First-principles data

Cr3WSi8 (C222) | HSE06 (remark: doubtful: the cell and its end members may not have kept one structure) | CrSi₂–WSi₂ mixing energy (Fddd endmembers as reference) 18.57 meV/atom
CrSi₄W (#22) | optB88-vdW (remark: doubtful: the cell and its end members may not have kept one structure) | CrSi₂–WSi₂ mixing energy (Fddd endmembers as reference) 21.34 meV/atom